First-principles data

Q: What does HSE06 hybrid DFT give for 2H delafossite CuCrO2?
A: The theoretical band-gap energy is 3.37 eV.
Experimentally, CuCrO2 (R-3m) has a band gap of 3.2 eV.

Task: estimate the HSE06 hybrid DFT result for alpha-LiGaO2.
Answer: theoretical band-gap energy 5.92 eV
As measured, LiGaO2 (Pna21) has a band gap of 5.2 eV.

Q: What does HSE06 hybrid DFT give for NaMnO4 (P2_1/c)?
A: The theoretical band-gap energy is 3.12 eV.

Q: What does HSE06 hybrid DFT give for thortveitite (Sc2Si2O7)?
A: The theoretical band-gap energy is 6.39 eV.